First-principles data

Task: estimate the HSE06 result for the (110) facet of La₃NTeSe [P2₁/m] (3.8 Å film).
Answer: ionization potential (IP) 2.67 eV

Q: What does r²SCAN give for the (112̄0) facet of LaCu₂InO₄ [P3̄m1] (5.4 Å film)?
A: The ionization potential (IP) is 4.07 eV.

Task: estimate the SG4 result for the (110) facet of pyrite-type PbO₂ [Pa3̄] (3.8 Å film).
Answer: ionization potential (IP) 7.16 eV

Task: estimate the optB88-vdW result for the (001) facet of K₂CdSnS₄ [I4̄2m] (6.7 Å film).
Answer: ionization potential (IP) 6.25 eV

Q: What does HSE06 give for the (112̄0) facet of KBiSeTe [R3m] (4.4 Å film)?
A: The ionization potential (IP) is 4.89 eV.

Q: What does HSE06 give for the (010) facet of Sr₂UCu₂S₅ [C2/m] (5.9 Å film) (remark: doubtful)?
A: The ionization potential (IP) is 4.58 eV.

Task: estimate the r²SCAN+SOC result for the (001) surface of SiSn [Fmmm] (11.0 Å film, hydrogen-capped).
Answer: ionization potential (IP) 4.20 eV

Q: What does HSE06 give for the (001) surface of alpha-cristobalite SiO2 [P41212] (8.8 Å film)?
A: The ionization potential (IP) is 9.28 eV.
In the lab, SiO2 (amorphous) shows an ionisation energy of 9.4 eV.